| compound | system | functional | remark | vacancy-assisted diffusion activation energy measured from the Ru self-diffusion value (difference of migration barriers, less the binding to the vacancy) [eV] |
|---|---|---|---|---|
| substitutional Nb on the Ru site in amorphous Ru50Ta50 | averaged over the different sites | RPBE on r²SCAN geometries | the same calculation in r2SCAN missed its lab check; a learned potential made the glass; only 1 site gave a value; sites were chosen for an easy hop of the host's atom | -0.44 |
| In on Ru's site in amorphous Ru70Ta30 | mean over sites | PBEsol on r²SCAN geometries | the same calculation in r2SCAN missed its lab check; a learned potential made the glass; only 2 sites gave a value; sites were chosen for an easy hop of the host's atom | -1.14 |
| Sb on Ru's site in amorphous Ru50Ta50 | mean over sites | DFT-r2SCAN | this method missed its lab check; a learned potential made the glass; only 1 site gave a value; sites were chosen for an easy hop of the host's atom | -0.74 |